Calculated properties

Si(110) slab with one H adsorbed on each Si atom of the top layer, reaction SnCl4 → SnCl3* + Cl* (opening one of the surface's Si-Si bonds), lateral cell area: 1.25 nm² | r2SCAN+rVV10 | Sn–Si separation at the saddle point for the bond that forms 2.98 Å | Cl–Si separation at the saddle point for the bond that forms 2.32 Å | d$_{TS}$(Sn–Cl) of the bond cleaved in the reaction 2.69 Å | transition-state distance of the cleaved Si-Si bond 2.59 Å | lower bound for the imaginary normal-mode frequency of the first-order saddle point 332 cm⁻¹